Q: What does r2SCAN give for Ta₄NbRe₅ (I4/mmm, tetragonal)?
A: The magnetic moment is 0.0 μB/atom.

Q: What does r2SCAN+rVV10 give for CdBeTe₂ (P3m1, trigonal)?
A: The density is 5.93 g/cm3, the energy above the lowest-energy combination of other phases is 198 meV per atom and the atomisation energy per atom is 2.85 eV atom⁻¹.

Task: estimate the r2SCAN result for RbAg2AsS4 (I-42m).
Answer: magnetic moment 0.0 μB/atom

Task: estimate the HSE06 result for AgGaSi₃H₂Br₂Cl (P1̄, triclinic).
Answer: computed minimum vertical gap between the valence and conduction bands 2.96 eV